First-principles data

At the DFT (LDA) level, wurtzite Al0.67Sc0.33N with Ga on 8.33% of the cation sites ((0001) film at -2% biaxial strain, one quasi-random Al28Sc16Ga4N48 cell, single domain) (remark: not checked against measurements) shows an e33 of 1.94 C m⁻², an e31 of -0.80 C m⁻², an e15 of -0.41 C m⁻² and a substrate-clamped piezoelectric coefficient (e31,f) of -1.91 C m⁻².
According to DFT (LDA), wurtzite-type AlN ((0001) film at -1% biaxial strain, single domain) (remark: not checked against measurements) has an e33 of 1.46 C m⁻², an e31 of -0.72 C m⁻², an e15 of -0.43 C m⁻² and a substrate-clamped piezoelectric coefficient (e31,f) of -1.14 C m⁻².
According to DFT (LDA), polar o-ZrO2 with 6.25% of the cations replaced by Gd and 1.56% of the O sites left vacant as compensation ((001) film at +2% biaxial strain, one quasi-random Zr30Gd2O63 cell, single domain, axis 1 the long one and 3 along the polarization as counted from fluorite) (remark: not checked against measurements) has an e33 of -1.98 C m⁻², an e31 of -1.47 C m⁻², an e32 of -1.60 C m⁻², an e15 of -0.22 C m⁻² and an e24 of 0.72 C m⁻².
At the DFT (PBEsol) level, substoichiometric polar Pca2_1 Hf0.5Zr0.5O2 with uncompensated oxygen vacancies occupying 1.56% of the O sublattice ((111) film at +2% biaxial strain, one quasi-random Hf16Zr16O63 cell, single domain, axis 1 the long one and 3 along the polarization as counted from fluorite) (remark: not checked against measurements) shows an e33 of -1.54 C m⁻², an e31 of -2.20 C m⁻², an e32 of -1.72 C m⁻², an e15 of -0.36 C m⁻² and an e24 of 0.74 C m⁻².
According to DFT (LDA), wurtzite Al0.67Sc0.33N with Y on 16.7% of the cation sites (stress-free, one quasi-random Al24Sc16Y8N48 cell, single domain) (remark: not checked against measurements) has an e33 of 3.37 C m⁻², an e31 of -0.91 C m⁻², an e15 of -0.24 C m⁻² and a substrate-clamped piezoelectric coefficient (e31,f) of -3.95 C m⁻².
At the DFT (PBEsol) level, wurtzite GaN with Lu on 16.7% of the cation sites ((0001) film at -3% biaxial strain, one quasi-random Ga40Lu8N48 cell, single domain) (remark: not checked against measurements) shows an e33 of 0.54 C m⁻², an e31 of -0.63 C m⁻², an e15 of -0.47 C m⁻² and a substrate-clamped piezoelectric coefficient (e31,f) of -0.82 C m⁻².
According to DFT (PBEsol), polar o-HfO2 with 6.25% of the cations replaced by Al and 1.56% of the O sites left vacant as compensation (stress-free, one quasi-random Hf30Al2O63 cell, single domain, axis 1 the long one and 3 along the polarization as counted from fluorite) (remark: not checked against measurements) has an e33 of -1.45 C m⁻², an e31 of -1.97 C m⁻², an e32 of -1.62 C m⁻², an e15 of -0.42 C m⁻² and an e24 of 0.85 C m⁻².
According to r2SCAN+rVV10, wurtzite Al0.75Sc0.25N with Mg on 12.5% of the cation sites and compensating vacancies on 4.17% of the N sites (stress-free, one quasi-random Al30Sc12Mg6N46 cell, single domain) (remark: not checked against measurements) has an e33 of 2.53 C m⁻², an e31 of -0.65 C m⁻², an e15 of -0.22 C m⁻² and a substrate-clamped piezoelectric coefficient (e31,f) of -2.23 C m⁻².
At the DFT (r2SCAN) level, the polar Pca2₁ phase of HfO2 with 3.12 cat.% Te (stress-free, one quasi-random Hf31TeO64 cell, single domain, axis 1 the long one and 3 along the polarization as counted from fluorite) (remark: not checked against measurements) shows an e33 of -1.12 C m⁻², an e31 of -1.82 C m⁻², an e32 of -1.35 C m⁻², an e15 of -0.30 C m⁻² and an e24 of 0.62 C m⁻².
At the r2SCAN+rVV10 level, polar orthorhombic (Pca21) HfO2 with Y on 6.25% of the cation sites, Ti on 3.12% of the cation sites and compensating vacancies on 1.56% of the O sites (stress-free, one quasi-random Hf29Y2TiO63 cell, single domain, axis 1 the long one and 3 along the polarization as counted from fluorite) (remark: not checked against measurements) shows an e33 of -1.20 C m⁻², an e31 of -1.45 C m⁻², an e32 of -1.31 C m⁻², an e15 of -0.16 C m⁻² and an e24 of 0.67 C m⁻².
According to DFT (r2SCAN), polar orthorhombic (Pca21) ZrO2 with La on 6.25% of the cation sites and compensating vacancies on 1.56% of the O sites ((001) film at +2% biaxial strain, one quasi-random Zr30La2O63 cell, single domain, axis 1 the long one and 3 along the polarization as counted from fluorite) (remark: not checked against measurements) has an e33 of -2.16 C m⁻², an e31 of -3.56 C m⁻², an e32 of -2.36 C m⁻², an e15 of -0.77 C m⁻² and an e24 of 0.40 C m⁻².
At the DFT (PBEsol) level, polar o-ZrO2 with 6.25% of the cations replaced by Ga and 1.56% of the O sites left vacant as compensation ((111) film at +2% biaxial strain, one quasi-random Zr30Ga2O63 cell, single domain, axis 1 the long one and 3 along the polarization as counted from fluorite) (remark: not checked against measurements) shows an e33 of -1.48 C m⁻², an e31 of -2.34 C m⁻², an e32 of -2.67 C m⁻², an e15 of -0.30 C m⁻² and an e24 of 1.08 C m⁻².
According to DFT (LDA), polar o-Hf0.5Zr0.5O2 with 3.12% of the cations replaced by Sr and 1.56% of the O sites left vacant as compensation ((111) film at +1% biaxial strain, one quasi-random Zr16Hf15SrO63 cell, single domain, axis 1 the long one and 3 along the polarization as counted from fluorite) (remark: not checked against measurements) has an e33 of -1.43 C m⁻², an e31 of -1.17 C m⁻², an e32 of -1.57 C m⁻², an e15 of -0.19 C m⁻² and an e24 of 0.69 C m⁻².
At the hybrid DFT (HSE06) level, polar o-Hf0.5Zr0.5O2 with 6.25% of the cations replaced by Mn and 3.12% of the O sites left vacant as compensation (stress-free, one quasi-random Hf15Zr15Mn2O62 cell, single domain, axis 1 the long one and 3 along the polarization as counted from fluorite) (remark: not checked against measurements) shows an e33 of -0.99 C m⁻², an e31 of -1.52 C m⁻², an e32 of -1.45 C m⁻², an e15 of -0.24 C m⁻² and an e24 of 0.50 C m⁻².
At the DFT (PBEsol) level, wurtzite-structure AlN with 8.33% of its cation sites occupied by B (stress-free, one quasi-random Al44B4N48 cell, single domain) (remark: not checked against measurements) shows an e33 of 1.51 C m⁻², an e31 of -0.60 C m⁻², an e15 of -0.29 C m⁻² and a substrate-clamped piezoelectric coefficient (e31,f) of -1.06 C m⁻².
At the DFT (r2SCAN) level, In/Ta co-substituted Pca2₁ Hf0.5Zr0.5O2 (In on 6.25% of cation sites, Ta on 6.25% of cation sites) (stress-free, one quasi-random Hf14Zr14In2Ta2O64 cell, single domain, axis 1 the long one and 3 along the polarization as counted from fluorite) (remark: not checked against measurements) shows an e33 of -1.45 C m⁻², an e31 of -2.26 C m⁻², an e32 of -1.66 C m⁻², an e15 of -0.34 C m⁻² and an e24 of 0.66 C m⁻².
According to r2SCAN+rVV10, wurtzite Al0.83Sc0.17N with In on 4.17% of the cation sites (stress-free, one quasi-random Al38Sc8In2N48 cell, single domain) (remark: not checked against measurements) has an e33 of 1.85 C m⁻², an e31 of -0.67 C m⁻², an e15 of -0.31 C m⁻² and a substrate-clamped piezoelectric coefficient (e31,f) of -1.46 C m⁻².
According to DFT (r2SCAN), polar orthorhombic (Pca21) Hf0.5Zr0.5O2 with Ga on 12.5% of the cation sites and compensating vacancies on 3.12% of the O sites ((001) film at 0% biaxial strain, one quasi-random Hf14Zr14Ga4O62 cell, single domain, axis 1 the long one and 3 along the polarization as counted from fluorite) (remark: not checked against measurements; the polar phase is strongly distorted) has an e33 of -1.24 C m⁻², an e31 of -1.59 C m⁻², an e32 of -1.47 C m⁻², an e15 of -0.20 C m⁻² and an e24 of 0.54 C m⁻².
At the hybrid DFT (HSE06) level, ZrO2:Ce in the polar orthorhombic phase at 6.25% cation substitution, the dopants filling adjacent (010) cation planes in turn (stress-free, Zr30Ce2O64 cell, single domain, axis 1 the long one and 3 along the polarization as counted from fluorite) (remark: not checked against measurements) shows an e33 of -1.56 C m⁻², an e31 of -2.01 C m⁻², an e32 of -1.85 C m⁻², an e15 of -0.30 C m⁻² and an e24 of 0.64 C m⁻².
According to hybrid DFT (HSE06), wurtzite AlN co-doped with Ca (16.7% of cation sites) and Ti (16.7% of cation sites) (stress-free, one quasi-random Al32Ca8Ti8N48 cell, single domain) (remark: not checked against measurements) has an e33 of 1.30 C m⁻², an e31 of -0.63 C m⁻², an e15 of -0.27 C m⁻² and a substrate-clamped piezoelectric coefficient (e31,f) of -1.23 C m⁻².
At the DFT (r2SCAN) level, wurtzite GaN with Ca on 16.7% of the cation sites and Ti on 16.7% of the cation sites ((0001) film at 0% biaxial strain, one quasi-random Ga32Ca8Ti8N48 cell, single domain) (remark: not checked against measurements) shows an e33 of 1.05 C m⁻², an e31 of -0.45 C m⁻², an e15 of -0.25 C m⁻² and a substrate-clamped piezoelectric coefficient (e31,f) of -0.92 C m⁻².
At the DFT (r2SCAN) level, substoichiometric polar Pca2_1 HfO2 with uncompensated oxygen vacancies occupying 3.12% of the O sublattice ((001) film at -2% biaxial strain, Hf32O62 cell, single domain, axis 1 the long one and 3 along the polarization as counted from fluorite) (remark: not checked against measurements) shows an e33 of -0.93 C m⁻², an e31 of -0.97 C m⁻², an e32 of -1.43 C m⁻², an e15 of -0.05 C m⁻² and an e24 of 0.79 C m⁻².
At the DFT (r2SCAN) level, wurtzite GaN co-doped with Sr (12.5% of cation sites) and Zr (12.5% of cation sites) (stress-free, one quasi-random Ga36Sr6Zr6N48 cell, single domain) (remark: not checked against measurements) shows an e33 of 0.90 C m⁻², an e31 of -0.42 C m⁻², an e15 of -0.28 C m⁻² and a substrate-clamped piezoelectric coefficient (e31,f) of -0.79 C m⁻².
According to r2SCAN+rVV10, Pca2₁ ZrO2 ((011) film at +1% biaxial strain, single domain, axis 1 the long one and 3 along the polarization as counted from fluorite) (remark: not checked against measurements) has an e33 of -1.71 C m⁻², an e31 of -2.18 C m⁻², an e32 of -2.09 C m⁻², an e15 of -0.37 C m⁻² and an e24 of 0.69 C m⁻².